Calculated properties

When CaAg2Ge2 [I4/mmm] is calculated with r2SCAN, the Ge–Ge nearest-neighbor distance is 2.39 angstrom, the Ag–Ge nearest-neighbor distance is 2.65 angstrom and the Ca–Ge nearest-neighbor distance is 3.28 angstrom.
We ran r2SCAN on PtPd$_{5}$Zr$_{6}$ [P$\bar{1}$] and found that its Zr–Pd nearest-neighbor distance is 2.72 angstrom and its Zr–Pt nearest-neighbor distance is 2.77 angstrom.
We ran r2SCAN+rVV10 on Ag7Te3Se [Cm] and found that its Ag–Se nearest-neighbor distance is 2.66 angstrom and its Ag–Te nearest-neighbor distance is 2.77 angstrom.
We ran r2SCAN on IrCuBa$_{2}$O$_{6}$ [I4/m] and found that its Ir–O nearest-neighbor distance is 1.93 angstrom, its Cu–O nearest-neighbor distance is 1.98 angstrom and its Ba–O nearest-neighbor distance is 2.78 angstrom.
When Pb$_{4}$B$_{2}$O$_{10}$S [P2$_{1}$/c] is calculated with r2SCAN, the B–O nearest-neighbor distance is 1.37 angstrom, the S–O nearest-neighbor distance is 1.47 angstrom and the Pb–O nearest-neighbor distance is 2.29 angstrom.
When Ga$_{6}$VY$_{2}$ [P$\bar{3}$m1] is calculated with r2SCAN, the V–Ga nearest-neighbor distance is 2.61 angstrom and the Y–Ga nearest-neighbor distance is 3.09 angstrom.
When PbNaBr$_{2}$Cl [Cmcm] is calculated with r2SCAN+rVV10, the Na–Cl nearest-neighbor distance is 2.70 angstrom, the Pb–Cl nearest-neighbor distance is 2.88 angstrom and the Na–Br nearest-neighbor distance is 2.94 angstrom.
We ran r2SCAN on Mg3ZrRh2 [Amm2] and found that its Zr–Rh nearest-neighbor distance is 2.66 angstrom and its Mg–Rh nearest-neighbor distance is 2.69 angstrom.
We ran r2SCAN on Y$_{3}$O [P6$_{3}$22] and found that its Y–O nearest-neighbor distance is 2.46 angstrom.
When Ba2In5Al3 [P-4m2] is calculated with r2SCAN, the In–Al nearest-neighbor distance is 2.74 angstrom, the Al–Al nearest-neighbor distance is 2.81 angstrom, the In–In nearest-neighbor distance is 2.97 angstrom and the Ba–In nearest-neighbor distance is 3.68 angstrom.
We ran r2SCAN on BiInAg$_{4}$ [F$\bar{4}$3m] and found that its Ag–Ag nearest-neighbor distance is 2.80 angstrom, its Ag–Bi nearest-neighbor distance is 3.29 angstrom and its Ag–In nearest-neighbor distance is 3.29 angstrom.
We ran r2SCAN on GaMo$_{2}$C [C2/m] and found that its Mo–C nearest-neighbor distance is 2.09 angstrom and its Mo–Ga nearest-neighbor distance is 2.62 angstrom.
We ran r2SCAN on InLiNa$_{2}$F$_{6}$ [P2$_{1}$/c] and found that its Li–F nearest-neighbor distance is 2.02 angstrom, its In–F nearest-neighbor distance is 2.08 angstrom and its Na–F nearest-neighbor distance is 2.27 angstrom.
We ran r2SCAN on Bi$_{2}$FeZr$_{3}$Hf$_{3}$ [P$\bar{6}$2m] and found that its Hf–Fe nearest-neighbor distance is 2.60 angstrom and its Zr–Bi nearest-neighbor distance is 3.04 angstrom.
We ran r2SCAN on GaPtMg$_{3}$ [P2$_{1}$/c] and found that its Pt–Ga nearest-neighbor distance is 2.56 angstrom and its Mg–Pt nearest-neighbor distance is 2.61 angstrom.
When In$_{2}$Cs$_{2}$As$_{2}$O$_{7}$ [Imm2] is calculated with r2SCAN, the As–O nearest-neighbor distance is 1.76 angstrom, the In–O nearest-neighbor distance is 2.01 angstrom and the Cs–O nearest-neighbor distance is 2.93 angstrom.
When InIrLa$_{2}$ [Cmcm] is calculated with r2SCAN, the Ir–In nearest-neighbor distance is 2.84 angstrom and the La–Ir nearest-neighbor distance is 2.84 angstrom.
When Mg$_{4}$Y$_{2}$Ca$_{3}$ [P$\bar{3}$m1] is calculated with r2SCAN, the Y–Mg nearest-neighbor distance is 3.25 angstrom and the Ca–Mg nearest-neighbor distance is 3.28 angstrom.
We ran r2SCAN+rVV10 on TlHgScCl6 [P-31c] and found that its Sc–Cl nearest-neighbor distance is 2.50 angstrom, its Hg–Cl nearest-neighbor distance is 2.67 angstrom and its Tl–Cl nearest-neighbor distance is 3.14 angstrom.
When Ta3FeN [Cmcm] is calculated with r2SCAN, the Ta–N nearest-neighbor distance is 2.16 angstrom and the Ta–Fe nearest-neighbor distance is 2.53 angstrom.
When Ca2MgIrO6 [P21/c] is calculated with r2SCAN, the Ir–O nearest-neighbor distance is 1.93 angstrom, the Mg–O nearest-neighbor distance is 2.04 angstrom and the Ca–O nearest-neighbor distance is 2.32 angstrom.
When IrNi$_{4}$V [C2/m] is calculated with r2SCAN, the V–Ni nearest-neighbor distance is 2.50 angstrom and the Ni–Ir nearest-neighbor distance is 2.51 angstrom.
When CrTa$_{2}$Si$_{6}$ [C222] is calculated with r2SCAN, the Si–Si nearest-neighbor distance is 2.49 angstrom, the Cr–Si nearest-neighbor distance is 2.51 angstrom and the Ta–Si nearest-neighbor distance is 2.57 angstrom.
When CsRbCu2F8 [I-4] is calculated with r2SCAN, the Cu–F nearest-neighbor distance is 1.75 angstrom, the Rb–F nearest-neighbor distance is 2.87 angstrom and the Cs–F nearest-neighbor distance is 3.03 angstrom.
We ran r2SCAN on Sr$_{5}$V$_{3}$O$_{12}$Cl (strontium chlorovanadate) [P6$_{3}$/m] and found that its V–O nearest-neighbor distance is 1.70 angstrom, its Sr–O nearest-neighbor distance is 2.45 angstrom and its Sr–Cl nearest-neighbor distance is 3.16 angstrom.
When NpPb$_{3}$Li$_{2}$S$_{6}$ [C2/m] is calculated with r2SCAN, the Li–S nearest-neighbor distance is 2.67 angstrom, the Np–S nearest-neighbor distance is 2.70 angstrom and the Pb–S nearest-neighbor distance is 2.87 angstrom.
When Sr3Ag2Zn4 [C2/m] is calculated with r2SCAN, the Zn–Zn nearest-neighbor distance is 2.54 angstrom, the Ag–Zn nearest-neighbor distance is 2.65 angstrom and the Sr–Zn nearest-neighbor distance is 3.35 angstrom.
We ran r2SCAN+U on FeMnMg$_{14}$O$_{16}$ [P4/mmm] and found that its Mg–O nearest-neighbor distance is 2.06 angstrom, its Fe–O nearest-neighbor distance is 2.11 angstrom and its Mn–O nearest-neighbor distance is 2.11 angstrom.
When PaTl$_{3}$I$_{2}$Br$_{6}$ [C2/m] is calculated with r2SCAN+rVV10, the Pa–Br nearest-neighbor distance is 2.70 angstrom, the Tl–Br nearest-neighbor distance is 3.31 angstrom and the Tl–I nearest-neighbor distance is 3.34 angstrom.
We ran r2SCAN+rVV10 on NpCu$_{2}$I$_{6}$ [C2/m] and found that its Cu–I nearest-neighbor distance is 2.58 angstrom and its Np–I nearest-neighbor distance is 3.05 angstrom.
We ran r2SCAN+rVV10 on USr$_{2}$P$_{3}$ [C2/m] and found that its U–P nearest-neighbor distance is 2.77 angstrom and its Sr–P nearest-neighbor distance is 2.97 angstrom.
When Pb$_{2}$HgO$_{6}$S [P$\bar{1}$] is calculated with r2SCAN+rVV10, the S–O nearest-neighbor distance is 1.48 angstrom, the Hg–O nearest-neighbor distance is 2.00 angstrom and the Pb–O nearest-neighbor distance is 2.23 angstrom.